Simulation summary

When a Moᵢ⁰ center in orthorhombic Mo₂VReTe₈ (Imm2) (24-atom host supercell) is calculated with HSE06 (remark: doubtful: the moment doesn't fit the electron count, so bands are partly filled on this k-mesh), the theoretical gap between the highest occupied and lowest unoccupied levels is 0.000 eV, the net μ_spin per cell is 1 μB and the maximum atom-resolved spin moment is 1.552 μB.
We ran HISS on vanadium at the Ge position in scheelite-type hafnium germanate (substitution level 1/4) and found that its theoretical gap between the highest occupied and lowest unoccupied levels is 4.200 eV, its net μ_spin per cell is 1 μB and its maximum atom-resolved spin moment is 0.808 μB.
When a Cuᵢ⁰ center in orthorhombic CaAgBi (Cmc2₁) (24-atom host supercell) is calculated with BLYP, the theoretical gap between the highest occupied and lowest unoccupied levels is 0.000 eV.
We ran HSE06 on a Se(S)⁰ center (site 2 of 9) in triclinic Sn₈Ge₂S₉Se (P1) (40-atom host supercell) (remark: doubtful: the k-points may have missed a band edge, or a crossing of bands) and found that its theoretical gap between the highest occupied and lowest unoccupied levels is 0.191 eV.
We ran HSE06 on P substituting for Zn in stannite Cu2ZnGeS4 (I-42m) (1 in 4) and found that its theoretical gap between the highest occupied and lowest unoccupied levels is 0.000 eV and its theoretical largest gap near E_F is 0.212 eV. Experiment gives undoped Cu2ZnGeS4 (stannite, I-42m) a band gap of 2.25 eV (300 K, direct).
When a Sb(S) center (next to 1 Hg and 3 Zn) in trigonal Cd₂HgZn₃S₆ (P3m1) (substitution level 1/18) is calculated with HSE06, the theoretical gap between the highest occupied and lowest unoccupied levels is 0.000 eV.
When a H(O) center (site 5 of 5) in orthorhombic barium titanate (C222₁) (substitution level 1/18) is calculated with DD-RSH-CAM, the theoretical gap between the highest occupied and lowest unoccupied levels is 0.000 eV.
When an Er(Ca) center in calcium metagermanate perovskite (Pnma) (substitution level 1/8) is calculated with r²SCAN, the theoretical gap between the highest occupied and lowest unoccupied levels is 0.000 eV.
We ran HSE06 on CsK11Ga12H12 (P1) (far pair) (remark: doubtful) and found that its theoretical gap between the highest occupied and lowest unoccupied levels is 0.074 eV.
We ran HSE06 on a Geᵢ⁰ center in orthorhombic HfPtGe (Pnma) (24-atom host supercell) and found that its theoretical gap between the highest occupied and lowest unoccupied levels is 0.000 eV.
When tetragonal titanium monotelluride (I4₁md) is calculated with r²SCAN+SOC, the theoretical gap between the highest occupied and lowest unoccupied levels is 0.000 eV.
When a Cl(Se) center (site 6 of 6) in monoclinic YTlP₂Se₆ (P2₁) (4.17% Cl doping) is calculated with HSE06, the theoretical gap between the highest occupied and lowest unoccupied levels is 1.024 eV, the net μ_spin per cell is 1 μB and the maximum atom-resolved spin moment is 0.209 μB.
We ran sX-LDA on a F(O) center in tetragonal Fr₂NiO₂ (I4/mmm) (substitution level 1/10) and found that its theoretical gap between the highest occupied and lowest unoccupied levels is 1.496 eV, its net μ_spin per cell is 9 μB and its maximum atom-resolved spin moment is 1.655 μB.
When an Ir(Sn) center in rock salt tin selenide (Fm3̄m) (substitution level 1/16) is calculated with HSE06 (remark: doubtful: a hybrid seldom loses a moment, so this one has probably kept a false state from its start), the theoretical gap between the highest occupied and lowest unoccupied levels is 0.000 eV, the net μ_spin per cell is 0.000 μB and the maximum atom-resolved spin moment is 0.000 μB.
We ran HSE06 on triclinic In₂AsSb (P1) and found that its theoretical gap between the highest occupied and lowest unoccupied levels is 0.189 eV.
We ran BEEF-vdW on a V(W)⁰ center (next to 6 Se) in trigonal W₂MoSe₂Te₄ (P3m1) (36-atom host supercell) (remark: doubtful: the moment doesn't fit the electron count, so bands are partly filled on this k-mesh) and found that its theoretical gap between the highest occupied and lowest unoccupied levels is 0.000 eV.
We ran HSE06 on a neutral W vacancy in MgZn2WO6 (R3) (40-atom cell) and found that its theoretical gap between the highest occupied and lowest unoccupied levels is 1.796 eV, its net μ_spin per cell is 6 μB and its maximum atom-resolved spin moment is 0.834 μB.
We ran LDA on a Ge(Ga) center (next to 1 Ga and 3 Se) in trigonal InGa₃Se₂S₂ (P3̄m1) (substitution level 1/18) and found that its theoretical gap between the highest occupied and lowest unoccupied levels is 0.000 eV.
When a V(Hg)⁰ center (next to 1 S, 1 Se and 2 Te) in triclinic Hg₄SSe₂Te (P1) (32-atom host supercell) is calculated with HSE06, the theoretical gap between the highest occupied and lowest unoccupied levels is 0.000 eV.
We ran r²SCAN on a Cd(Na) center (5-fold site) in triclinic sodium manganese pyrophosphate (P1̄) (substitution level 1/8) and found that its theoretical gap between the highest occupied and lowest unoccupied levels is 0.847 eV.
When trigonal HgZn₂S₂Te (P3m1) is calculated with HSE06, the theoretical gap between the highest occupied and lowest unoccupied levels is 0.176 eV.
When a neutral As-on-Al antisite (site 2 of 3) in Ga2Al3P4As (Imm2) (30-atom cell) is calculated with WC (remark: doubtful), the theoretical gap between the highest occupied and lowest unoccupied levels is 0.338 eV.
We ran LDA+U+SOC on Mo substituting for Ta in M-YTaO4 (C2/c) (25% Mo) and found that its theoretical gap between the highest occupied and lowest unoccupied levels is 1.581 eV.
When a Mo(Al) center in chalcopyrite silver aluminum sulfide (substitution level 1/10) is calculated with r²SCAN+D3(BJ)-ATM, the theoretical gap between the highest occupied and lowest unoccupied levels is 0.689 eV.